HSE06 gives the (11-20) surface plane of Cu3 Ni1 (P-6m2) (7.5 Å film) (remark: doubtful: the cells may be in different spin or electronic states, so their differences needn't come from the stated change) a magnetization M of 0.24 μ_B/atom.
r2SCAN predicts that ScNi5 (P6/mmm) has a magnetization M of 0.31 μ_B/atom.
LDA gives Ce1 Sb1 Te1 (P4/nmm) a magnetization M of 0.19 μ_B/atom.
r2SCAN predicts that Co2PtNi8 (C2/m) has a magnetization M of 0.90 μ_B/atom.